Within transition-state theory on r2SCAN+rVV10 (no better than guessing on published processes), the initial uptake of MoO2Cl2 with no inhibitor on bare Mo(110) versus 4H-SiC(0001), with one H on each top Si atom (10 Pa precursor partial pressure) (remark: this method missed its lab check on sticking probabilities; first steps on ideal surfaces, not a film's selectivity; this approach missed its lab check on selectivity; uptake on Mo(110) may be too high) is found to have a log10 of the uptake rate on Mo(110) over that on H-terminated SiC (250 °C) of 13.3.